Simulation summary

Crystal & Functional & Remark & Step-down hop rate per path at 25 °C [s⁻¹] & Step-down hop rate per path at 100 °C [s⁻¹] & Step-down hop rate per path at 250 °C [s⁻¹] & Step-down hop rate per path at 400 °C [s⁻¹] \\
\hline
individual Ir adatom at the Re(0001) B-step with triangular microfacets & transition-state theory on RPBE with r2SCAN+rVV10's prefactor & the same calculation in r2SCAN+rVV10 missed its lab check on barriers & 64000 & 2.2e+06 & 1.2e+08 & 1.1e+09 \\
a single Al adatom at a close-packed step of Ni(100) & transition-state theory on r2SCAN+rVV10 with RPBE's prefactor & this method missed its lab check on barriers & 0.00014 & 0.31 & 2200 & 290000 \\
one Bi adatom at the A step of Au(111), the step with a square microfacet & transition-state theory on PBEsol with r2SCAN+rVV10's prefactor & the same calculation in r2SCAN+rVV10 missed its lab check on barriers & 12000 & 520000 & 3.8e+07 & 4.1e+08 \\
a single Ni adatom at a B step (with a triangular microfacet) of Hf(0001) & transition-state theory on PBEsol & the same calculation in r2SCAN+rVV10 missed its lab check on barriers & 2.5e-12 & 1.7e-07 & 0.059 & 69 \\
a single Co adatom at a B step (with a triangular microfacet) of Ir(111) & transition-state theory on r2SCAN+rVV10 & this method missed its lab check on barriers & 360000 & 8.4e+06 & 3e+08 & 2.2e+09 \\
a single Pd adatom at a close-packed step of Pt(100) & transition-state theory on r2SCAN+rVV10 & this method missed its lab check on barriers; the program warned about an electronic state & 3.8e-06 & 0.015 & 190 & 35000 \\
individual Bi adatom at the Ag(111) B-step with triangular microfacets & transition-state theory on r2SCAN+rVV10 & this method missed its lab check on barriers & 12 & 1900 & 620000 & 1.5e+07 \\
individual Hf adatom at the Ti(0001) B-step with triangular microfacets & transition-state theory on r2SCAN+rVV10 with PBEsol's prefactor & this method missed its lab check on barriers; the adatom is metastable, as it's lower once it enters or rearranges the surface & 2.4e-13 & 2.2e-08 & 0.0099 & 13 \\
a single Pd adatom at a B step (with a triangular microfacet) of Pd(111) & transition-state theory on RPBE with PBEsol's prefactor & the same calculation in r2SCAN+rVV10 missed its lab check on barriers; the slab's magnetism may be an artefact & 3600 & 210000 & 2.1e+07 & 2.7e+08 \\